DFT results

aqueous [Co(C2H3O2)3(H2O)3]⁻ ion, octahedral, quartet, ligand bound by 3 carboxyl O; ligand, in any protonation state: acetate by B3LYP-D4/C-PCM with no outer waters -> highest harmonic wavenumber 3807 cm-1
aqueous [Bi(C2H3O2)2(H2O)5]⁺, distorted dodecahedral, singlet, ligand bound by 3 carboxyl O; ligand, in any protonation state: acetate by B3LYP-D4/C-PCM with no outer waters -> highest harmonic wavenumber 3831 cm-1
[VF5(OH)]²⁻(aq), geometry: octahedral, multiplicity: 2 by B3LYP-D4/C-PCM with no outer waters -> highest harmonic wavenumber 3772 cm-1
[Mn(C2H3O2)2(H2O)3](aq), distorted octahedral, sextet, ligand bound by 3 carboxyl O; ligand, in any protonation state: acetate by B3LYP-D4/C-PCM with no outer waters -> highest harmonic wavenumber 3833 cm-1
aqueous [Ta(C2O4)3(H2O)2]⁻, dodecahedral, singlet, ligand bound by 6 carboxyl O; ligand, in any protonation state: oxalate by B3LYP-D4/C-PCM with no outer waters -> highest harmonic wavenumber 3797 cm-1